Computed values

formula & space group & system & functional & remark & E$_{vac}$ − E$_{VBM}$ [eV] & measured \\
\hline
RbAsF$_6$ (rubidium hexafluoroarsenate) & R-3 & (11-20) slab, 3.8 Å film & HSE06@PBE & - & 11.02 & - \\
CuPt-ordered In$_2$AsSb (11-20) & R3m & 6.7 Å film & WC & - & 4.68 & - \\
La$_4$N$_2$S$_3$ (1 0 0) & Pnnm & 6.8 Å film & PBE & - & 4.75 & - \\
In6P5As & Cm & (010) surface, 12.5 Å film & PBEsol & - & 5.12 & - \\
BiSbTe$_3$ & P2$_1$/m & freestanding sheet, 1 layer & PBEsol+D3 & - & 5.13 & - \\
Pb$_2$SeTe (11-20) & R-3m & 8.8 Å film & HSE06@PBE & - & 4.90 & - \\
In$_2$SeS & Cm & freestanding sheet, 2 layers & PBE+D3(BJ) & doubtful & 5.78 & - \\
ZrO2 & Pnma & (010) surface, 8.0 Å film & r2SCAN & - & 7.57 & - \\
Al$_2$InPAs$_2$ (0 1 0) & Cm & 4.1 Å film & PBEsol & - & 5.58 & - \\
AlGa$_2$NP$_2$ (0 1 0) & Cm & 5.5 Å film & PBE0@PBE & - & 6.35 & - \\
WSSe & P-3m1 & freestanding sheet, 1 layer & PBE+D3(BJ) & doubtful & 5.73 & - \\
GaAl$_2$B$_3$N$_3$P$_3$ (10-10) & P31m & 9.6 Å film & PBE+D3(BJ) & - & 5.25 & - \\
Si$_2$N$_2$O (disilicon dinitride oxide) & Cmc2$_1$ & (0 1 0) slab, 5.5 Å film & PBEsol & - & 6.40 & - \\
Sn2Pt2Se5S3 & - & sheet & LDA & doubtful: the reference from which the result counts may be unsound & 5.52 & - \\
ScInN2 & - & (100) film, about 10 Å thick ({110} on the underlying cubic axes), with Y for the outermost Sc & PBEsol & - & 3.51 & - \\
zinc-blende SiGe (1 1 0) & F-43m & 4.0 Å film, hydrogen-capped & PBE0@PBE & - & 5.82 & - \\
AgO$_4$I (1 1 0) & I-42m & 7.4 Å film & PBE & - & 6.73 & - \\
wurtzite GaSb & P63mc & (10-10) surface, 3.7 Å film & PBE+D3(BJ) & - & 4.79 & GaSb (F-43m): ionisation energy = 4.91 eV \\
Pt$_2$SSe$_3$ & Pm & freestanding sheet, 2 layers & rev-vdW-DF2 & doubtful & 5.52 & - \\
Si$_5$C (1 0 0) & Imm2 & 3.5 Å film & PBE & - & 5.19 & - \\
Ge4Si & C2/m & (100) surface, 11.5 Å film, hydrogen-capped & PBEsol & - & 4.57 & - \\
Na$_2$S (sodium sulphide) & Fm-3m & (1 1 0) slab, 11.3 Å film & HSE06@PBE & - & 5.33 & - \\
Al$_2$PAs (11-20) & R3m & 3.9 Å film & LDA & - & 6.00 & - \\
ZnMgSSe (11-20) & P3m1 & 6.0 Å film & r2SCAN & - & 6.29 & - \\
hexagonal-diamond Ge & P63/mmc & (11-20) surface, 12.2 Å film, hydrogen-capped & SCAN & - & 4.52 & - \\
T2-Al$_2$MgC$_2$ (10-11) & - & 5.2 Å film & PBEsol+D3 & - & 3.65 & - \\
BiSbI5Br & - & sheet & PBE & doubtful & 6.35 & - \\
Bi$_2$Mg$_2$Ca (0001) & P-3m1 & 15.2 Å film & r2SCAN & - & 3.90 & - \\
Zr$_4$CP$_4$ (1 0 0) & I4/mmm & 4.6 Å film & r2SCAN & - & 4.32 & - \\
KCsSe (1 1 0) & F-43m & 11.3 Å film & WC & - & 3.15 & - \\
β-TaNO (0 0 1) & P2$_1$/c & 7.6 Å film & HSEsol & - & 7.72 & - \\
ZnCdS$_2$ & - & (11-20) slab, about 8 Å thick (on the ordered crystal's own axes) & HSE06@PBE & - & 6.87 & - \\